First-principles data

Q: What does ωB97M-V/SMD//B3LYP-D4 with no outer waters and a literature proton hydration energy give for the aqueous equilibrium [Sc(C2HO4)(H2O)5]²⁺ ⇌ [Sc(C2O4)(H2O)5]⁺ + H⁺ (ligand, in any protonation state: oxalate) (remark: this method missed its lab check; the method's mean absolute error on like measurements is 4.1 log units)?
A: The negative base-10 logarithm of the acid dissociation constant at 25 °C is -6.1 and the ΔG°_rxn(25 °C) is -34.6 kJ/mol.

Task: estimate the ωB97M-V/SMD//B3LYP-D4 with 12 explicit outer waters result for the formation of the [Fe(C2H5O7P2)(H2O)4]⁻ anion by H⁺ release from aqueous [Fe(C2H6O7P2)(H2O)4] (ligand, in any protonation state: 1-hydroxyethane-1,1-diphosphonate) (remark: this method missed its lab check; the method's mean absolute error on like measurements is 1.6 log units).
Answer: negative base-10 logarithm of the acid dissociation constant at 25 °C 4.4 and ΔG°_rxn(25 °C) 24.8 kJ/mol

Q: What does ωB97M-V/SMD//B3LYP-D4 with no outer waters and a literature proton hydration energy give for the aqueous-phase deprotonation [Bi(C2H8N2)(H2O)5]³⁺ → [Bi(C2H8N2)(OH)(H2O)4]²⁺ + H⁺ (ligand, in any protonation state: ethylenediamine) (remark: this method missed its lab check; the method's mean absolute error on like measurements is 4.1 log units)?
A: The negative base-10 logarithm of the acid dissociation constant at 25 °C is -2.2 and the ΔG°_rxn(25 °C) is -12.5 kJ/mol.

Task: estimate the r²SCAN-D4/SMD//B3LYP-D4 with no outer waters and a literature proton hydration energy result for the formation of the [ScF3(OH)(H2O)2]⁻ anion by H⁺ release from aqueous [ScF3(H2O)3] (remark: the same calculation in ωB97M-V/SMD missed its lab check; the method's mean absolute error on like measurements is 4.0 log units).
Answer: negative base-10 logarithm of the acid dissociation constant at 25 °C 10.3

Task: estimate the ωB97M-V/C-PCM//B3LYP-D4 with no outer waters and a literature proton hydration energy result for [Ti(C6H5O2)(OH)(H2O)4]2+ = [Ti(C6H4O2)(OH)(H2O)4]+ + H+ (aqueous) (ligand, in any protonation state: catecholate) (remark: the same calculation in ωB97M-V/SMD missed its lab check).
Answer: negative base-10 logarithm of the acid dissociation constant at 25 °C -11.4

Q: What does PBE0-D3(BJ)/SMD//B3LYP-D4 with no outer waters and a literature proton hydration energy give for the reaction [Al(C10H13N2O8)(H2O)](aq) ⇌ [Al(C10H12N2O8)]⁻(aq) + H2O + H⁺(aq) (ligand, in any protonation state: ethylenediaminetetraacetate) (remark: the same calculation in ωB97M-V/SMD missed its lab check; the method's mean absolute error on like measurements is 4.1 log units)?
A: The negative base-10 logarithm of the acid dissociation constant at 25 °C is -2.1.

Q: What does ωB97M-V/SMD//B3LYP-D4 with no outer waters and a literature proton hydration energy give for [Sn(C6H5N3)(H2O)3]2+ = [Sn(C6H5N3)(OH)(H2O)2]+ + H+ (aqueous) (ligand, in any protonation state: benzotriazole) (remark: this method missed its lab check; the method's mean absolute error on like measurements is 4.1 log units)?
A: The negative base-10 logarithm of the acid dissociation constant at 25 °C is -0.1 and the ΔG°_rxn(25 °C) is -0.8 kJ/mol.

Q: What does DLPNO-CCSD(T)/CBS//B3LYP-D4 plus ωB97M-V/SMD solvation with no outer waters and a literature proton hydration energy give for the reaction [Hg(C5H7O2)(H2O)3]⁺ ⇌ [Hg(C5H7O2)(OH)] + 2 H2O + H⁺ in aqueous solution (ligand, in any protonation state: acetylacetonate) (remark: the same calculation in ωB97M-V/SMD missed its lab check; the method's mean absolute error on like measurements is 4.4 log units)?
A: The negative base-10 logarithm of the acid dissociation constant at 25 °C is -3.0.